Task: estimate the PBEsol result for ordered Hf₀.₅Ti₀.₅O₂ (P2₁/m, No. 11).
Answer: calculated band gap 3.55 eV
As measured, Hf0.5Ti0.5O2 (orthorhombic, Pbcn) has an optical gap of 3.42 eV (film, annealed, indirect allowed transition, XPS Hf:Ti 0.38:0.62, optical absorption).

Q: What does PBE+D3(BJ) give for CdBrCl (Cm, No. 8)?
A: The calculated band gap is 2.91 eV.

Task: estimate the r²SCAN result for a (111)-oriented film of AuIn₂ (thickness of about 11 Å, with substitution of the outermost In by Sn).
Answer: calculated band gap 0.00 eV

Task: estimate the PBE result for the (112̄0) surface of Ta₂CSe (P6̄m2, No. 187) (thickness t = 9.5 Å).
Answer: calculated band gap 0.00 eV